Calculated properties

Compound & System & Theory & Remark & Initial-state indium 1s core-electron binding energy minus its mean value in the film without defects [eV] & Change in the atom's initial-state In 1s binding energy on introducing the defect [eV] \\
\hline
InGaZnO$_{4}$ (amorphous) & In atom (bonded to 5 O; 3.78 Å from the defect) at interstitial H (charge -1; as H on metal; nearest metals In at 1.9 Å, In at 2.0 Å, Zn at 3.3 Å, Zn at 3.3 Å and Ga at 3.3 Å) & r²SCAN & not checked against measurements; a learned potential made the glass; usually not the lowest form at this charge; without the cell's charged background, about 0.2 eV higher per unit of positive charge; with the core hole its sign may differ & 0.17 & -0.17 \\